Simulation summary

[RS-DDH] VK3S2Se2 (Cmm2, orthorhombic): calculated E_gap = 5.0 eV
[WC] Pb2Pt3Ti3Si (P3m1, trigonal): calculated E_gap = 0.7 eV
[vdW-DF3-opt1] YPd2In (P63/mmc), at 9 GPa: calculated E_gap = 0.0 eV
[PBE0] stannite-type HgCu2GeS4, ε = -2.25% along [110], all other strain components zero: calculated E_gap = 1.9 eV; vs measured: unstrained HgCu2GeS4 (high-temperature orthorhombic, Pmn21): band gap 1.6 eV
[LDA] La2SeSF2 (Imm2, orthorhombic): calculated E_gap = 1.4 eV
[WC] Na2K4PAs (P-6m2, hexagonal): calculated E_gap = 0.3 eV
[HSE06] ZnSn2O3 (P21/m, monoclinic): calculated E_gap = 2.8 eV
[HSE06] Rb2Li2HfSe4 (C222): calculated E_gap = 3.5 eV